* amorphous indium-gallium oxide (3:1 In:Ga), In atom (with a share of the trapped electrons; neighbours O at 2.11, 2.11, 2.26 and 2.42 Å; nearest metal Ga at 2.74 Å; 1.66 Å from the defect) at an O vacancy holding one H (charge -1; as H on metal; the missing O was bonded to 3 In and 1 Ga; nearest metals Ga at 1.3 Å, In at 1.7 Å, In at 2.6 Å, In at 2.6 Å and In at 3.7 Å): HSE06 ΔSCF on r²SCAN geometries (remark: not checked against measurements; a learned potential made the glass; metals trap two of the electrons, and in HSE06 such forms are almost never as stable as charge +1; without the cell's charged background, about 0.2 eV higher per unit of positive charge) EB(In 3d) − ⟨EB(In 3d, defect-free film)⟩ -0.70 eV
* amorphous In-Ga-Zn-O (In:Ga:Zn = 2:1:1), In atom (with a share of the trapped electrons; neighbours O at 2.12, 2.15, 2.18 and 2.29 Å; nearest metal Ga at 2.66 Å; 1.68 Å from the defect) at an O vacancy holding one H (charge -1; as H on metal; the missing O was bonded to 3 In and 1 Zn; nearest metals Ga at 1.6 Å, In at 1.7 Å, In at 2.4 Å, Zn at 3.0 Å and In at 3.6 Å): r²SCAN ΔSCF (remark: not checked against measurements; a learned potential made the glass; metals trap two of the electrons, and in HSE06 such forms are almost never as stable as charge +1; without the cell's charged background, about 0.2 eV higher per unit of positive charge) EB(In 3d) − ⟨EB(In 3d, defect-free film)⟩ -0.49 eV
* bixbyite In2O3, defect pair of a H interstitial and a C atom occupying an O lattice site, charge -1, atom: In with 1 C at 2.15 Å and 5 O at 2.20 to 2.28 Å, 2.2 Å from the defect: r²SCAN ΔSCF (remark: such values missed their lab check, which had only other elements) In 3d core-level shift relative to the same site in the perfect crystal -0.75 eV, In 3d core-level binding energy shift relative to the average over In sites in the perfect crystal -0.74 eV, initial-state component of the indium 3d XPS chemical shift, referenced to the same crystallographic site in the defect-free host -0.50 eV, core-hole screening component of the indium 3d XPS chemical shift vs. the same crystallographic site in the defect-free crystal -0.25 eV
* amorphous indium-zinc oxide (1:2 In:Zn), metal with a share of the trapped electrons at interstitial H (charge -1; with two electrons trapped on metals): HSE06 ΔSCF on r²SCAN geometries (remark: not checked against measurements; a learned potential made the glass; without the cell's charged background, about 0.2 eV higher per unit of positive charge; most sites may ionize in a larger cell; some sites include a lasting rearrangement of the glass; most sites are probably less stable than at charge +1) mean In 3d core-level binding-energy shift over 9 In sites (relative to the In mean in the defect-free film) -0.27 eV, minimum In 3d core-level shift (CLS) across 9 In sites, referenced to the mean In binding energy in the defect-free film -0.63 eV, In 3d core-level shift (CLS) from the mean In 3d BE of the defect-free film, maximum across the 9 sites that are In 0.27 eV
* amorphous In-Ga-Zn oxide (In:Ga:Zn = 1:3:2), In atom (with a share of the trapped electrons; neighbours O at 2.10, 2.10, 2.16, 2.43 and 2.59 Å; nearest metal Ga at 2.60 Å; 2.71 Å from the defect) at interstitial H (charge -1; as a hydroxyl; nearest metals Zn at 2.4 Å, In at 2.7 Å, Ga at 2.7 Å, Zn at 2.7 Å and In at 2.8 Å): LAK ΔSCF on r²SCAN geometries (remark: not checked against measurements; a learned potential made the glass; metals trap two of the electrons, and in HSE06 such forms are almost never as stable as charge +1; includes a lasting rearrangement of the glass; without the cell's charged background, about 0.2 eV higher per unit of positive charge) EB(In 3d) − ⟨EB(In 3d, defect-free film)⟩ -0.80 eV
* amorphous In-Ga-Zn oxide (In:Ga:Zn = 2:1:2), metal with a share of the trapped electrons at an O vacancy holding one H (charge -1; with two electrons trapped on metals): HSE06 ΔSCF on r²SCAN geometries (remark: not checked against measurements; a learned potential made the glass; without the cell's charged background, about 0.2 eV higher per unit of positive charge; some sites may ionize in a larger cell; some sites aren't minima in HSE06; some sites include a lasting rearrangement of the glass; most sites are probably less stable than at charge +1) mean In 3d core-level binding-energy shift over 10 In sites (relative to the In mean in the defect-free film) -0.38 eV, minimum In 3d core-level shift (CLS) across 10 In sites, referenced to the mean In binding energy in the defect-free film -0.85 eV, In 3d core-level shift (CLS) from the mean In 3d BE of the defect-free film, maximum across the 10 sites that are In -0.06 eV
* amorphous In-Ga-Zn-O (In:Ga:Zn = 10:1:1), In atom (neighbours O at 2.08, 2.10, 2.13, 2.14 and 2.42 Å; nearest metal In at 3.16 Å; 3.72 Å from the defect) at interstitial H (charge +1; as a hydroxyl; nearest metals In at 2.6 Å, In at 2.6 Å, In at 3.0 Å, In at 3.1 Å and In at 3.2 Å): HSE06 ΔSCF on r²SCAN geometries (remark: not checked against measurements; a learned potential made the glass; includes a lasting rearrangement of the glass; without the cell's charged background, about 0.2 eV higher per unit of positive charge) EB(In 3d) − ⟨EB(In 3d, defect-free film)⟩ 0.62 eV
* amorphous InGaZnO4, In atom (with a share of the trapped electrons; neighbours O at 2.07, 2.19, 2.37, 2.37 and 2.46 Å; nearest metal Zn at 2.71 Å; 2.0 Å from the defect) at an O vacancy (charge 0; the missing O was bonded to 1 In and 3 Zn; nearest metals Zn at 1.7 Å, Zn at 1.9 Å, In at 2.0 Å, Zn at 2.5 Å and Ga at 3.5 Å): LAK ΔSCF on r²SCAN geometries (remark: not checked against measurements; a learned potential made the glass; it may ionize in a larger cell) EB(In 3d) − ⟨EB(In 3d, defect-free film)⟩ -0.77 eV
* cubic InP (space group F-43m, no. 216), vacancy on the In sublattice, charge -3, atom: In with 4 P at 2.52 to 2.60 Å, 4.0 Å from the defect: HSE06 ΔSCF on r²SCAN geometries (remark: such values missed their lab check, which had only other elements; one k-point can split like atoms by about 0.3 eV) In 3d XPS chemical shift relative to the defect-free host -0.88 eV
* amorphous In-Zn oxide (In:Zn = 5:1), In atom (neighbours O at 2.11, 2.21, 2.22, 2.23 and 2.30 Å; H at 1.87 Å; nearest metal Zn at 3.08 Å; 1.87 Å from the defect) at interstitial H (charge -1; as H on metal; nearest metals In at 1.9 Å, In at 1.9 Å, Zn at 2.8 Å, Zn at 2.9 Å and In at 3.1 Å): LAK ΔSCF on r²SCAN geometries (remark: not checked against measurements; a learned potential made the glass; usually not the lowest form at this charge; includes a lasting rearrangement of the glass; without the cell's charged background, about 0.2 eV higher per unit of positive charge) EB(In 3d) − ⟨EB(In 3d, defect-free film)⟩ 0.06 eV
* amorphous In-Ga oxide (In:Ga = 1:1), In atom (neighbours O at 2.00, 2.05, 2.07 and 2.11 Å; nearest metal In at 3.16 Å; 2.55 Å from the defect) at interstitial H (charge +1; as a hydroxyl; nearest metals In at 2.6 Å, In at 2.7 Å, Ga at 2.8 Å, In at 2.8 Å and Ga at 2.9 Å): LAK ΔSCF on r²SCAN geometries (remark: not checked against measurements; a learned potential made the glass; without the cell's charged background, about 0.2 eV higher per unit of positive charge) EB(In 3d) − ⟨EB(In 3d, defect-free film)⟩ 0.15 eV
* amorphous In-Ga-Zn oxide (In:Ga:Zn = 2:1:3), In atom (neighbours O at 2.10, 2.14, 2.17, 2.21, 2.29 and 2.51 Å; nearest metal Zn at 2.90 Å; 2.34 Å from the defect) at interstitial H (charge +1; as a hydroxyl; nearest metals Zn at 2.3 Å, In at 2.3 Å, Zn at 2.4 Å, Ga at 2.7 Å and Zn at 3.0 Å): r²SCAN ΔSCF (remark: not checked against measurements; a learned potential made the glass; without the cell's charged background, about 0.2 eV higher per unit of positive charge) EB(In 3d) − ⟨EB(In 3d, defect-free film)⟩ 0.38 eV
* amorphous In-Ga-Zn-O (In:Ga:Zn = 5:1:3), In atom (with a share of the trapped electrons; neighbours O at 2.07, 2.17, 2.21 and 2.23 Å; nearest metal Zn at 3.04 Å; 1.83 Å from the defect) at an O vacancy holding one H (charge -1; as H on metal; the missing O was bonded to 1 Ga and 2 Zn; nearest metals In at 1.6 Å, In at 1.8 Å, Zn at 1.9 Å, Zn at 3.5 Å and In at 3.6 Å): LAK ΔSCF on r²SCAN geometries (remark: not checked against measurements; a learned potential made the glass; it may ionize in a larger cell; metals trap two of the electrons, and in HSE06 such forms are almost never as stable as charge +1; without the cell's charged background, about 0.2 eV higher per unit of positive charge) EB(In 3d) − ⟨EB(In 3d, defect-free film)⟩ -0.61 eV
* amorphous In-Ga-Zn-O (In:Ga:Zn = 4:2:3), In atom (neighbours O at 2.08, 2.09, 2.17, 2.24, 2.37 and 2.40 Å; nearest metal In at 3.01 Å), defect-free, melt-quenched sample 2: LAK ΔSCF on r²SCAN geometries (remark: not checked against measurements; a learned potential made the glass) EB(In 3d) − ⟨EB(In 3d, defect-free film)⟩ 0.21 eV
* amorphous indium-gallium oxide (2:1 In:Ga), In atom (neighbours O at 2.10, 2.21, 2.22, 2.22 and 2.33 Å; H at 1.88 Å; nearest metal Ga at 3.04 Å; 1.88 Å from the defect) at an O vacancy holding two H (charge 0; as two H on metals; the missing O was bonded to 3 In and 1 Ga; nearest metals Ga at 1.9 Å, In at 2.2 Å, In at 2.3 Å, In at 2.5 Å and In at 3.4 Å): r²SCAN ΔSCF (remark: not checked against measurements; a learned potential made the glass) EB(In 3d) − ⟨EB(In 3d, defect-free film)⟩ 0.40 eV
* amorphous In-Ga-Zn-O (In:Ga:Zn = 1:1:2), In atom (neighbours O at 2.07, 2.09, 2.14, 2.19 and 2.24 Å; nearest metal In at 3.04 Å), defect-free, melt-quenched sample 3: HSE06 ΔSCF on r²SCAN geometries (remark: not checked against measurements; a learned potential made the glass) EB(In 3d) − ⟨EB(In 3d, defect-free film)⟩ 0.13 eV
* amorphous In-Ga-Zn-O (In:Ga:Zn = 3:1:2), In atom (neighbours O at 2.07, 2.12, 2.15, 2.23 and 2.28 Å; nearest metal In at 3.28 Å; 3.01 Å from the defect) at an O vacancy (charge +2; the missing O was bonded to 3 In and 1 Zn; nearest metals Zn at 1.9 Å, In at 1.9 Å, In at 2.6 Å, In at 2.9 Å and In at 3.0 Å): LAK ΔSCF on r²SCAN geometries (remark: not checked against measurements; a learned potential made the glass; without the cell's charged background, about 0.2 eV higher per unit of positive charge) EB(In 3d) − ⟨EB(In 3d, defect-free film)⟩ 0.49 eV
* amorphous In-Ga-Zn-O (In:Ga:Zn = 4:1:1), In atom (with a share of the trapped electrons; neighbours O at 2.08, 2.10 and 2.15 Å; nearest metal In at 2.86 Å; 1.48 Å from the defect) at an O vacancy (charge 0; the missing O was bonded to 3 In; nearest metals In at 1.5 Å, In at 1.9 Å, In at 2.9 Å, In at 3.5 Å and In at 3.7 Å): r²SCAN ΔSCF (remark: not checked against measurements; a learned potential made the glass; the structure isn't a minimum in HSE06) EB(In 3d) − ⟨EB(In 3d, defect-free film)⟩ -0.47 eV
* amorphous In-Ga-Zn-O (In:Ga:Zn = 5:1:6), In atom (with a share of the trapped electrons; neighbours O at 2.10, 2.16 and 2.23 Å; nearest metal Zn at 2.56 Å; 3.57 Å from the defect) at interstitial H (charge -1; as a hydroxyl; nearest metals In at 2.2 Å, Zn at 2.4 Å, Zn at 2.5 Å, In at 2.5 Å and In at 2.9 Å): HSE06 ΔSCF on r²SCAN geometries (remark: not checked against measurements; a learned potential made the glass; metals trap two of the electrons, and in HSE06 such forms are almost never as stable as charge +1; includes a lasting rearrangement of the glass; without the cell's charged background, about 0.2 eV higher per unit of positive charge) EB(In 3d) − ⟨EB(In 3d, defect-free film)⟩ -0.51 eV
* a-Al2O3-coated a-InGaZnO4, In atom (bonded to 5 O at 2.10 to 2.21 Å; 6.6 Å into the amorphous InGaZnO4 from the interface) in a stack: HSE06 ΔSCF (remark: atoms' shifts narrowly missed their lab check; one small model of the interface) In 3d XPS peak shift towards higher binding energy from the average position inside the amorphous InGaZnO4 -0.19 eV
* amorphous In-Ga-Zn oxide (In:Ga:Zn = 3:2:1), In atom (with a share of the trapped electrons; neighbours O at 2.21, 2.24, 2.27, 2.37, 2.39 and 2.41 Å; nearest metal In at 2.86 Å; 3.55 Å from the defect) at an O vacancy holding one H (charge -1; as H on metal; the missing O was bonded to 2 In and 1 Zn; nearest metals In at 2.0 Å, Zn at 2.3 Å, In at 2.5 Å, Ga at 2.8 Å and Ga at 3.4 Å): HSE06 ΔSCF on r²SCAN geometries (remark: not checked against measurements; a learned potential made the glass; it may ionize in a larger cell; metals trap two of the electrons, and in HSE06 such forms are almost never as stable as charge +1; without the cell's charged background, about 0.2 eV higher per unit of positive charge) EB(In 3d) − ⟨EB(In 3d, defect-free film)⟩ -0.14 eV
* pseudomorphic In0.5Al0.5As on In0.5Ga0.5As(001), In atom (bonded to 4 As at 2.62 Å; 2.2 Å into the In0.5Ga0.5As from the interface) in a stack: HSE06 ΔSCF (remark: atoms' shifts narrowly missed their lab check; one small model of the interface; the alloy is an ordered stand-in) In 3d core-level shift with respect to the mean binding energy in the In0.5Ga0.5As interior 0.02 eV
* CuAu-I ordered In0.5Ga0.5As (space group P-4m2, no. 115), Zn atom occupying a Ga lattice site, In and Ga in alternate (001) planes (the real alloy is mostly random), charge -1, atom: In with 4 As at 2.60 to 2.64 Å, 4.1 Å from the defect: PBEsol ΔSCF on r²SCAN geometries (remark: such values missed their lab check, which had only other elements; one k-point can split like atoms by about 0.3 eV) In 3d XPS chemical shift relative to the defect-free host -0.24 eV
* amorphous HfO2 on amorphous InGaZnO4, In atom (bonded to 4 O at 2.01 to 2.18 Å; 2.4 Å from the defect's centre; 1.5 Å into the amorphous InGaZnO4 from the interface) at an O vacancy with added F (charge +1; 2.6 Å into the amorphous InGaZnO4 from the interface) in a stack: HSE06 ΔSCF (remark: atoms' shifts narrowly missed their lab check; one small model of the interface; includes a wider rearrangement of the stack) XPS binding-energy shift of In 3d from the same atom's defect-free value 0.45 eV